With RPBE on rescaled r²SCAN geometries, we obtain for the bound He–vacancy pair, with the vacancy on the Al site, in Mo3Al (Pm-3n, #223) (remark: not checked against measurements) a log10 of the vacancy-to-host-atom ratio at which half of the helium is trapped at 100 °C of -37.1, a log10 of the vacancy-to-host-atom ratio at which half of the helium is trapped at 400 °C of -20.7 and a log10 of the vacancy-to-host-atom ratio at which half of the helium is trapped at 800 °C of -13.1.
With r²SCAN+rVV10 on rescaled r²SCAN geometries, we obtain for the bound He–vacancy pair, with the vacancy on the Ru site, in ruthenium monosilicide (RuSi) (Pm-3m, #221) (remark: not checked against measurements) a log10 of the vacancy-to-host-atom ratio at which half of the helium is trapped at 100 °C of -59.0, a log10 of the vacancy-to-host-atom ratio at which half of the helium is trapped at 400 °C of -32.4 and a log10 of the vacancy-to-host-atom ratio at which half of the helium is trapped at 800 °C of -20.1.